Computed values

the gas-phase reaction GaCl2(SMe) → GaCl2 + SMe | ωB97M-V//PBE0-D3(BJ) (remark: not checked against measurements) | bond dissociation enthalpy at 298 K: 314.0 kJ/mol | Gibbs energy of reaction at 298 K and 1 bar: 266 kJ/mol | Gibbs energy of reaction at 500 K and 1 bar: 231 kJ/mol | Gibbs energy of reaction at 700 K and 1 bar: 196 kJ/mol
layered hexagonal (held flat) AlN with In on 8.33% of the cation sites, clamped to the wurtzite phase's (0001) plane at +3% biaxial strain, one quasi-random Al44In4N48 cell | DFT (PBEsol) (remark: not checked against measurements) | lattice constant a: 3.241 Å | lattice constant c: 4.367 Å
aqueous oxidation of the Si-H bond of Si-H at a corner of a ten-atom cage cut from silicon and capped with H, as on a (111) face (a cluster model of silicon) by H2O2, 3 further explicit waters, etchant at 1 mol/L, multistep oxidation | ωB97M-V/C-PCM//B3LYP-D4 (remark: this method missed its lab check; the change with temperature is unreliable) | log10 of the Eyring rate per bond in s⁻¹ (80 °C, 1 mol/L of etchant): -10.9
low-density a-InGaZnO4 (ρ = 4.75 g/cm³), In atom (neighbours O at 2.07, 2.09, 2.17, 2.18 and 2.28 Å; nearest metal Ga at 3.01 Å; 4.96 Å from the defect) at an O vacancy (charge +1; the missing O was bonded to 2 Ga and 1 Zn; nearest metals Ga at 1.7 Å, Ga at 1.9 Å, Zn at 2.3 Å, Ga at 3.6 Å and In at 3.8 Å) | HSE06 on r2SCAN geometries (remark: a learned potential made the glass; this form is never the stable one in HSE06) | net s spin on the atom (in its PAW sphere): 0.004 electrons | net p spin on the atom (in its PAW sphere): 0.001 electrons | net d spin on the atom (in its PAW sphere): 0.000 electrons
NH adsorbed on PtSi(011) with Si termination (axes b < a < c), 1.58 nm² cell | r2SCAN+rVV10//rev-vdW-DF2 (remark: not checked against measurements; the surface itself rearranges) | mean formation energy per adsorbate (0.6 per nm², against NH3(g) and H2(g)): 0.17 eV | mean formation energy per adsorbate (7.6 per nm², against NH3(g) and H2(g)): 0.17 eV
Pca2_1 Hf0.5Zr0.5O2 (111) slab in vacuum (5 cation layers), polar axis c, Hf and Zr in alternate planes, at +3% biaxial strain, with 1 × (OH⁻ added on the positive face and H⁺ added on the negative face) per 48 Å² cell | one-shot HSE06 on r2SCAN+rVV10 orbitals and geometries (remark: not checked against measurements) | energy of the equally strained crystal that it was cut from relative to the bulk monoclinic (P21/c) phase without strain: 123.8 meV per cation
reaction Co(Me-amd)* + H* → Co* + HMe-amd* on Co(0001), HMe-amd: N,N'-dimethylacetamidine, Me-amd: N,N'-dimethylacetamidinate | harmonic transition-state theory on r2SCAN+rVV10//rev-vdW-DF2 (remark: the same calculation in rev-vdW-DF2 missed its lab check on barriers; the saddle is only one stage's, and another may be higher; DFT didn't follow the whole path) | log10 of the forward rate constant in s⁻¹ (200 °C, per site at unit coverages): -6.9 | log10 of the forward rate constant in s⁻¹ (300 °C, per site at unit coverages): -3.4 | log10 of the forward rate constant in s⁻¹ (400 °C, per site at unit coverages): -0.9 | log10 of the backward rate constant in s⁻¹ (300 °C, per site at unit coverages): 1.9
H/Si(001)-(2×1) with ε∥ = −3.0%, reaction Sn (second layer) + Si (top layer) → Sn (top layer) + Si (second layer) (direct exchange between the top two layers; the two bonded atoms swap places directly, with no adatom or vacancy to help), 2.22 nm² cell | transition-state theory on RPBE//r2SCAN+rVV10 (remark: not checked against measurements) | log10 of the rate constant of crossing the barrier in s⁻¹ (400 °C): -1.9 | log10 of the rate constant of crossing the barrier in s⁻¹ (600 °C): 1.7 | log10 of the rate constant of crossing the barrier in s⁻¹ (800 °C): 4.0 | log10 of the rate constant of crossing the barrier in s⁻¹ (1000 °C): 5.6
gaseous Mg(OEt)2, name: diethoxomagnesium | r2SCAN-D4//ωB97X-D3(BJ) (remark: not checked against measurements) | vertical ionization energy: 8.35 eV | adiabatic ionization energy: 8.37 eV | adiabatic electron affinity: 0.56 eV | anion vertical detachment energy: 1.37 eV
NH-functionalized TiN(111) with all sites of the next N plane taken by NH, reaction N-H* + Ru(EtCp)2 → N-Ru(EtCp)* + EtCpH (Ru(EtCp)2 = bis(ethylcyclopentadienyl)ruthenium), 0.93 nm² cell | optB88-vdW//r2SCAN+rVV10 (remark: r2SCAN+rVV10 missed its lab check on barriers; a structure isn't fully relaxed; crowded by its periodic images; the path was followed in a higher electronic state) | activation barrier (from the adsorbed state): 3.06 eV | transition-state energy (relative to the separated reactants): 1.87 eV
SiO2 (amorphous), one NO molecule, at one cell's lowest site, centred 3.02 Å from the nearest atom of the undisturbed glass, closest contact N to O 2.86 Å, at rest | r2SCAN+rVV10 (remark: a learned potential made the glass; the search can miss sites where the gas takes an electron or reacts) | Bader charge of the molecule: -0.02 e | share of the free molecule's spin that stays on it: 0.97 | bond length in the molecule: 1.167 Å | largest displacement of an atom of the glass: 0.04 Å | strain energy of the glass: 0.01 eV
gas-phase dissociative electron attachment e⁻ + BMeI2 → BI2⁻ + CH3 | ωB97M-V//ωB97X-D3(BJ) (remark: not checked against measurements) | thermochemical threshold energy at 0 K: 2.52 eV
isolated system of one neutral selenium atom and one neutral iridium atom, lowest electronic state found, positive if the Ir end is positive | scalar-relativistic r2SCAN | dipole moment (0.8 Å apart): -2.01 D | dipole moment (0.9 Å apart): -1.10 D | dipole moment (1 Å apart): -1.95 D | dipole moment (1.1 Å apart): -1.29 D | dipole moment (1.2 Å apart): -1.15 D | dipole moment (1.3 Å apart): -0.64 D
wurtzite aluminium nitride, Ni_Al center, in its lowest form at each charge | hybrid DFT (HSE06) (remark: not checked against measurements) | relaxation volume (charge -2, Fermi level at the valence band top): 5.9 Å³ | relaxation volume (charge -2, Fermi level at the conduction band bottom): -8.1 Å³ | slope of the formation energy with tensile biaxial strain in the (001) plane (charge -2, Fermi level at the valence band top): -326 meV/% | slope of the formation energy with tensile strain under uniaxial stress along [100] (charge -2, Fermi level at the valence band top): -116 meV/%
interstitial hydrogen near the interface between amorphous HfO2 and the underlying amorphous In3GaZn2O8, 3.6 Å into the amorphous In3GaZn2O8 from interface 2, bonded to 1 O at charge +1, bonded to 1 Ga + 1 In at charge -1, Fermi level at the VBM of amorphous In3GaZn2O8, against H2 molecules | DFT (r2SCAN) (remark: one site in one model; its depth differs with its charge; not checked against measurements) | formation energy (charge -1): 2.94 eV
SiH2(ads) on clean Mo(110), coverage 0.89 per nm², intact | RPBE (remark: at best metastable, as a reacted form is lower in r2SCAN+rVV10) | shortest bond from adsorbate Si to surface Mo: 2.49 Å
polar Pca2_1 Hf0.5Zr0.5O2(001) slab between the (110) faces of two tungsten electrodes shorted together, 8 cation planes thick, ordered alloy, bcc W strained to fit the film, abrupt single-domain model, polarization counted from cubic fluorite, with 1/2 O removed and 1/2 F added for each outermost cation at its top interface | PBEsol on r2SCAN+rVV10 geometries (remark: not checked against measurements; such voltages were far off in lab checks, mostly with the wrong sign) | built-in voltage (top electron barrier minus bottom, at zero displacement field): -0.18 V
the reaction CHCHCH* → C2H2* + CH* on Al/Ir-terminated IrAl(110) | optB88-vdW//rev-vdW-DF2 (remark: the same calculation in rev-vdW-DF2 missed its lab check; a much lower path may exist) | activation barrier from the adsorbed reactant: 1.47 eV
CH3C(CH2)C(CH2)CH2* → CH3C(CH)C(CH2)CH2* + H* on the Al-terminated RuAl(100) surface | harmonic transition-state theory on r2SCAN+rVV10//rev-vdW-DF2 (remark: the same calculation in rev-vdW-DF2 missed its lab check on barriers) | log10 of the forward rate constant in s⁻¹ (200 °C): 1.9 | log10 of the forward rate constant in s⁻¹ (300 °C): 3.9 | log10 of the forward rate constant in s⁻¹ (400 °C): 5.4 | log10 of the backward rate constant in s⁻¹ (300 °C, per site at unit coverages): 7.6
isolated system of one neutral phosphorus atom and one neutral mercury atom, lowest electronic state found, spin-unrestricted | scalar-relativistic Hartree-Fock (remark: unlike r2SCAN's) | net number of unpaired spins (2 Å apart): 3
Ge•(Si₂Ge) dangling bond near the relaxed Si0.25Ge0.75(001)/SiO2 boundary, 1.4 Å into the Si0.25Ge0.75 from interface 1 | hybrid DFT (HSE06) (remark: one site in one model; this method missed its lab check) | isotropic Ge-73 hyperfine coupling of the atom with the most spin (charge state 0): -133.5 MHz
C (carbon) (Fd-3m, no. 227), Cl_C center, charge +1, spin 1, about C2v symmetry, nucleus: Cl with 4 C at 1.69 to 2.03 Å, part of the defect, 2.03 Å from the atom with the most spin | DD-PBE0 on HSE06 geometries (remark: the sign means little, as η is near 1) | quadrupole coupling eQVzz/h of ³⁵Cl: 53.3 MHz
dissociation of adsorbed cyclo[CH(SiI)CHCHCHCH] into adsorbed Cp and SiI on the Si-terminated (10-11) surface of hexagonal MoSi2 | RPBE//rev-vdW-DF2 (remark: the surface itself rearranges) | activation barrier from the adsorbed reactant: 0.93 eV
WSi2 (I4/mmm), Pt on W's site at the stacking fault on (110), with a shift of 1/4[1-11] | RPBE on r2SCAN geometries (remark: not checked against measurements) | segregation energy (on the site nearest the fault plane, negative if bound): 0.312 eV | segregation energy (on the lowest site near the fault, negative if bound): -0.332 eV
Si-Si oxidation in the Si(SiH3)F2-SiH3 silicon cluster model by H2SO5(aq), 3 further explicit waters, etchant at 1 mol/L, its parts already together, multistep oxidation | LC-ωPBE-D3(BJ)/SMD//B3LYP-D4 (remark: this method missed its lab check) | Gibbs energy barrier at 25 °C (largest rise from the reactants or any minimum reached first): 89.6 kJ/mol | log10 of the Eyring rate per bond in s⁻¹ (25 °C, 1 mol/L of preassociated etchant): -2.9
WC (tungsten monocarbide) (P-6m2, no. 187), Co_W center | DFT (r2SCAN) (remark: not checked against measurements) | solution energy (against bulk Co and bulk W): 3.02 eV
ordered Mg0.5Zn0.5Ag (Fm-3m, no. 225), averaged over orientations, single crystal with fully diffuse surfaces | r2SCAN + SOC + a Boltzmann size-effect model (remark: not checked against measurements; its bulk resistivity comes from a calculation that missed its lab check) | thin-film resistivity at 295 K (5 nm thick): 12.8 μΩ cm | thin-film resistivity at 295 K (10 nm thick): 9.00 μΩ cm | thin-film resistivity at 295 K (20 nm thick): 6.92 μΩ cm | thin-film resistivity at 295 K (50 nm thick): 5.60 μΩ cm
amorphous phase of In-Ga-Zn-O with 3:1:2 cation stoichiometry, O atom (bonded to 2 In and 1 Ga; 2.95 Å from the defect) at an O vacancy holding one H (charge -1; as H on metal; the missing O was bonded to 4 In; nearest metals In at 1.9 Å, In at 2.0 Å, In at 2.3 Å, In at 2.3 Å and Ga at 3.5 Å) | DFT (r2SCAN) (remark: not checked against measurements; a learned potential made the glass; metals trap two of the electrons, and in HSE06 such forms are almost never as stable as charge +1; without the cell's charged background, about 0.2 eV higher per unit of positive charge; with the core hole its sign may differ) | initial-state O 1s binding-energy shift (relative to its element's mean in the defect-free film): -0.58 eV | initial-state O 1s binding-energy shift (relative to the same atom without the defect): -0.20 eV
elementary step cyclo[C(CH(CH3)2)CH2CH2CH(CH3)CH2CH2]* -> cyclo[C(CH(CH3)2)CH2CH2CH(CH3)CH2CH]* + H* on the Ru(10-11) surface | harmonic transition-state theory on r2SCAN+rVV10//rev-vdW-DF2 (remark: the same calculation in rev-vdW-DF2 missed its lab check on barriers) | log10 of the forward rate constant in s⁻¹ (200 °C): 13.0 | log10 of the forward rate constant in s⁻¹ (300 °C): 13.0 | log10 of the forward rate constant in s⁻¹ (400 °C): 13.1 | log10 of the backward rate constant in s⁻¹ (300 °C, per site at unit coverages): 4.8
EtOH adsorbed on bare β-Si3N4(0001), coverage 0.67 per nm², reacted: split into C2H5O (on Si) and H (on N), 1 O-H bond opened | rev-vdW-DF2//r2SCAN+rVV10 (remark: not checked against measurements; the surface is metastable, as it has a lower form; other products may be lower) | reactive adsorption energy from the gas (negative if exothermic): -3.73 eV
gaseous H2O2, name: hydrogen peroxide | binary-encounter-Bethe (BEB) theory on Hartree-Fock orbitals with an ωB97M-V threshold (remark: not checked against measurements) | total electron-impact ionization cross section at 12 eV: 0.0237 Å² | total electron-impact ionization cross section at 15 eV: 0.231 Å² | total electron-impact ionization cross section at 20 eV: 0.772 Å² | total electron-impact ionization cross section at 30 eV: 1.95 Å² | total electron-impact ionization cross section at 50 eV: 3.17 Å² | total electron-impact ionization cross section at 70 eV: 3.64 Å²
normal O site near the interface of an amorphous HfO2 film on amorphous In2O3, 1.6 Å into the amorphous In2O3 from interface 2, total charge +1, reaction: O-H → H on another O, sought towards the channel's middle | DFT (r2SCAN) (remark: one path at one site in one model; the reactants have a lower arrangement; not checked against measurements) | forward barrier: 0.35 eV | reaction energy (final less initial state): -0.24 eV